Formula; Symmetry; System; Functional; Remark; Temperature at which the structure becomes fully disordered in a cluster expansion trained on machine-learning potential energies [K]
cubic Al2Ni6Lu3; No. 229; pair: Al Ni; PET-OMATPES, in a cluster expansion on structures that the potential relaxed and DFT didn't; or higher; 4000